Calculated properties

At the HSE06-D3(BJ)//r2SCAN+rVV10 with a CCSD(T) cluster correction level, the etch step (*Ge)(*GeH)2Ge• + CH3F(g) → (*Ge)(*GeH)2GeF + CH3(g) (the dangling bond taking F from CH3F) on (110) surface of germanium with every outermost atom terminated by a single hydrogen atom (1.36 nm² surface cell) (remark: not checked against measurements) shows an energy of adsorption before reaction (negative = favourable) of -0.15 eV, a reaction energy from separated reactants to separated products of -0.01 eV, an energy change on forming the adsorbed products from the separated reactants of -0.14 eV and a desorption energy E_des of the volatile product of 0.13 eV. According to harmonic transition-state theory on optB88-vdW//rev-vdW-DF2, the reaction Hhfac* → hfac* + H* on Al/Cu-terminated η2-CuAl(001) (axes b < c < a) (Hhfac: hexafluoroacetylacetone (enol), hfac: hexafluoroacetylacetonate) (remark: the same calculation in rev-vdW-DF2 missed its lab check on barriers; the surface itself rearranges) has a log10 of the rate constant of the forward reaction in s⁻¹ at 200 °C of 8.1, a log10 of the rate constant of the forward reaction in s⁻¹ at 300 °C of 9.0, a log10 of the rate constant of the forward reaction in s⁻¹ at 400 °C of 9.6, a log10 of the reverse rate constant in s⁻¹ at 300 °C, per site at unit coverages of 3.2 and a log10 of the reactive sticking coefficient at 300 °C of 0.0. According to rev-vdW-DF2 with HSE06 band edges, F on Se's site in MgZnSe2 [P-4m2] (an ordered alloy, with the pure elements as reservoirs) (remark: not checked against measurements) has a defect formation energy E^f for a mid-gap Fermi level of -2.46 eV and a preferred defect charge q with the electron chemical potential at mid-gap of 1 e. At the r2SCAN+rVV10 + harmonic transition-state theory on rescaled rev-vdW-DF2 geometries and vibrations level, outward diffusion of O at the TiN(100) surface (the most weakly bound atom of an adsorbed layer of 5.6 O atoms/nm² (4 per cell), with the others left on the surface, from its most stable site up to 2.15 Å deep to that on the surface) (remark: not checked against measurements; a host atom moved far off its site; a lower route may have been missed) shows a common logarithm of the first-order rate constant (s⁻¹) at 200 °C of 9.0, a common logarithm of the first-order rate constant (s⁻¹) at 300 °C of 9.6 and a common logarithm of the first-order rate constant (s⁻¹) at 400 °C of 10.1. At the r2SCAN ΔSCF level, La on Zr's site next to Nb on Zr's site in monoclinic ZrO2 [P21/c] (charge 0, atom: O with 1 Nb at 1.94 Å and 2 Zr at 2.15 to 2.21 Å, 1.9 Å from the defect) (remark: such values missed their lab check) shows an O 1s core-level shift relative to the same site in the perfect crystal of 0.43 eV, an O 1s XPS chemical shift vs. the mean of all oxygen sites in the defect-free crystal of 0.20 eV, an O 1s initial-state CLS vs. the equivalent site in defect-free bulk of 0.59 eV and a final-state contribution to the O 1s core-level shift relative to the same site in the perfect crystal of -0.16 eV. According to PW6B95-D3(BJ) on a saddle from the learned potential OrbMol-v2, the gas-phase abstraction Rh(MeCp)(chd) + OH → Rh(cyclo[C(CH2)CHCHCHCH])(chd) + H2O (chd: 1,3-cyclohexadiene) (remark: not checked against measurements; DFT didn't confirm this saddle) has an E_elec(TS) − E_elec(separated reactants) on the doublet surface of -10.4 kJ/mol. At the transition-state theory on r2SCAN+rVV10 level, a single B adatom on the Ag(100) surface (remark: this method missed its lab check on barriers; the saddle lies beneath the surface; the prefactor is assumed, and may be tenfold off) shows a surface-diffusion hop rate per path, lowest-barrier direction, 25 °C of 3.4e-05 s⁻¹, a surface-diffusion hop rate per path, lowest-barrier direction, 100 °C of 0.13 s⁻¹, a surface-diffusion hop rate per path, lowest-barrier direction, 250 °C of 1600 s⁻¹ and a surface-diffusion hop rate per path, lowest-barrier direction, 400 °C of 320000 s⁻¹. According to HSE06 ΔSCF on r2SCAN geometries, the O atom (of those within 4 Å) whose 1s level changes most at an O vacancy (charge 0) in Ga-Zn-O in the amorphous phase (Ga:Zn at. ratio 1:1) (remark: not checked against measurements; a learned potential made the glass; some sites include a lasting rearrangement of the glass) has a ΔEB(O 1s) relative to the O average in the defect-free film (mean of the 4 sites coordinated to 3 Ga) of 0.23 eV, a site-averaged oxygen 1s core-electron binding energy shift (ΔCEBE) for the 6 sites bonded to 1 gallium and 2 zinc atoms, relative to the oxygen mean in the defect-free film of -0.62 eV and a site-averaged oxygen 1s core-electron binding energy shift (ΔCEBE) for the 5 sites bonded to 1 gallium and 3 zinc atoms, relative to the oxygen mean in the defect-free film of -0.14 eV.